rhombohedral RbScTe2 [R-3m]
functional: PBEsol
E_f: -1.24 eV atom⁻¹

tetragonal Ga3Al4As7 [I-4m2]
functional: LDA
remark: doubtful: it includes the strain energy of another functional's geometry
E_f: -0.40 eV atom⁻¹

orthorhombic AgAuSn8 [C222]
functional: mBEEF
E_f: -0.01 eV atom⁻¹

tetragonal BeOsPb [I4mm]
functional: LDA
E_f: 0.37 eV atom⁻¹

rhombohedral SrNi2Cd [R-3m]
functional: HSE06
E_f: -0.03 eV atom⁻¹

monoclinic Hf3S5Se [Cm]
functional: r2SCAN+D3(BJ)
E_f: -1.83 eV atom⁻¹

tetragonal Cs2SrPbBi2 [P-4m2]
functional: PBEsol
E_f: -0.52 eV atom⁻¹

Sr5SeS3Te [Cm]
functional: WC
remark: doubtful: it includes the strain energy of another functional's geometry
E_f: -2.05 eV atom⁻¹

cubic Ba2ScHfO6 [Fm-3m]
functional: LDA
E_f: -3.47 eV atom⁻¹

trigonal Cu3Sc3SeS5 [P31m]
functional: r²SCAN
E_f: -1.26 eV atom⁻¹

tetragonal B4P2BiSb [P-4m2]
functional: TPSS
E_f: 0.28 eV atom⁻¹

orthorhombic KTlInTaSe4 [I222]
functional: PBEsol
E_f: -0.68 eV atom⁻¹